With HSE06 (relaxed in HSE06), we obtain for F on O's site in amorphous In-Ga oxide (In:Ga = 1:2) (at an O site originally bonded to Ga at 1.94 Å, Ga at 1.97 Å, In at 2.19 Å) (remark: a learned potential made the glass; not checked against measurements; one site in one model) an energy of the oxygen vacancy filling reaction with half a molecule of F2 (defect charge 0 unfilled and +1 filled, Fermi level at the conduction band minimum, negative if favoured) of -4.96 eV and an energy of the oxygen vacancy filling reaction with half a molecule of F2 (defect charge +2 unfilled and +1 filled, Fermi level at the conduction band minimum, negative if favoured) of -4.27 eV.
Calculations on chlorine incorporated in place of oxygen in the amorphous InGaZnO4 network (at an O site originally bonded to Ga at 1.92 Å, Zn at 1.94 Å, Zn at 1.99 Å, Zn at 2.06 Å) with HSE06 (remark: a learned potential made the glass; not checked against measurements; one site in one model) yield an energy of the oxygen vacancy filling reaction with half a molecule of Cl2 (defect charge 0 unfilled and +1 filled, Fermi level at the conduction band minimum, negative if favoured) of -2.30 eV and an energy of the oxygen vacancy filling reaction with half a molecule of Cl2 (defect charge +2 unfilled and +1 filled, Fermi level at the conduction band minimum, negative if favoured) of -2.81 eV.
With r²SCAN, we obtain for a substitutional fluorine impurity (F_O) in amorphous In-Ga-Zn-O of composition In:Ga:Zn = 3:1:1 (at an O site originally bonded to Zn at 2.00 Å, Zn at 2.06 Å, In at 2.12 Å, In at 2.21 Å) (remark: a learned potential made the glass; not checked against measurements; one site in one model) an energy of the oxygen vacancy filling reaction with half a molecule of F2 (defect charge 0 unfilled and +1 filled, Fermi level at the conduction band minimum, negative if favoured) of -5.32 eV and an energy of the oxygen vacancy filling reaction with half a molecule of F2 (defect charge +2 unfilled and +1 filled, Fermi level at the conduction band minimum, negative if favoured) of -4.52 eV.
Calculations on nitrogen substituting for oxygen in amorphous gallium zinc oxide with Ga:Zn = 2:1 (at an O site originally bonded to Ga at 1.85 Å, Ga at 1.90 Å, Ga at 1.90 Å) with HSE06 (relaxed in HSE06) (remark: a learned potential made the glass; not checked against measurements, and a related check on crystals missed; one site in one model) yield an energy of the oxygen vacancy filling reaction with half a molecule of N2 (defect charge 0 unfilled and -1 filled, Fermi level at the conduction band minimum, negative if favoured) of -0.75 eV and an energy of the oxygen vacancy filling reaction with half a molecule of N2 (defect charge +2 unfilled and -1 filled, Fermi level at the conduction band minimum, negative if favoured) of -2.31 eV.
Calculations on chlorine substituting for oxygen in amorphous indium zinc oxide with In:Zn = 1:3 (at an O site originally bonded to Zn at 1.97 Å, Zn at 1.99 Å, Zn at 2.06 Å, In at 2.22 Å) with HSE06 (remark: a learned potential made the glass; not checked against measurements; one site in one model) yield an energy of the oxygen vacancy filling reaction with half a molecule of Cl2 (defect charge 0 unfilled and +1 filled, Fermi level at the conduction band minimum, negative if favoured) of -2.71 eV and an energy of the oxygen vacancy filling reaction with half a molecule of Cl2 (defect charge +2 unfilled and +1 filled, Fermi level at the conduction band minimum, negative if favoured) of -2.24 eV.
With r²SCAN, we obtain for F on O's site in amorphous In-Ga-Zn oxide (In:Ga:Zn = 1:4:1) (at an O site originally bonded to Ga at 1.81 Å, Ga at 1.93 Å, Ga at 1.94 Å) (remark: a learned potential made the glass; not checked against measurements; one site in one model) an energy of the oxygen vacancy filling reaction with half a molecule of F2 (defect charge 0 unfilled and +1 filled, Fermi level at the conduction band minimum, negative if favoured) of -4.67 eV and an energy of the oxygen vacancy filling reaction with half a molecule of F2 (defect charge +2 unfilled and +1 filled, Fermi level at the conduction band minimum, negative if favoured) of -5.20 eV.
With HISS, we obtain for a substitutional chlorine impurity (Cl_O) in amorphous In-Ga-Zn-O of composition In:Ga:Zn = 1:1:2 (at an O site originally bonded to Zn at 1.97 Å, In at 2.12 Å, In at 2.17 Å, In at 2.30 Å) (remark: a learned potential made the glass; not checked against measurements; one site in one model; includes a lasting rearrangement of the glass) an energy of the oxygen vacancy filling reaction with half a molecule of Cl2 (defect charge 0 unfilled and +1 filled, Fermi level at the conduction band minimum, negative if favoured) of -1.38 eV and an energy of the oxygen vacancy filling reaction with half a molecule of Cl2 (defect charge +2 unfilled and +1 filled, Fermi level at the conduction band minimum, negative if favoured) of -1.80 eV.
Calculations on a substitutional nitrogen impurity (N_O) in amorphous In-Ga-Zn-O of composition In:Ga:Zn = 2:1:2 (at an O site originally bonded to Ga at 1.80 Å, Zn at 1.96 Å, In at 2.10 Å) with DD-PBE0 (remark: a learned potential made the glass; not checked against measurements, and a related check on crystals missed; one site in one model) yield an energy of the oxygen vacancy filling reaction with half a molecule of N2 (defect charge 0 unfilled and -1 filled, Fermi level at the conduction band minimum, negative if favoured) of 0.52 eV and an energy of the oxygen vacancy filling reaction with half a molecule of N2 (defect charge +2 unfilled and -1 filled, Fermi level at the conduction band minimum, negative if favoured) of -0.69 eV.